Ni<sub>2</sub>Sn<sub>3</sub> [P6<sub>3</sub>/mmc], (0001) surface, 18.5 Å thick film
functional: r2SCAN
vacuum work function: 4.0 eV